- the reaction CH3C(O)CHCCHC* + O* → CH2C(O)CHCCHC* + OH* on Ir(111): rev-vdW-DF2 (remark: this method missed its lab check; the barrier may be too low, as DFT didn't follow the whole path) activation energy E_a (reference: reactants adsorbed separately) 1.05 eV
- saddle point for the gas-phase BF₃ + BCl₃ → BClF₂ + BCl₂F ligand-exchange reaction, singlet PES, step 1/2: ωB97X-D3(BJ) modulus of the imaginary frequency ω‡ 167 cm^-1, sum of Hirshfeld charges on the atoms of the first reactant -0.03 e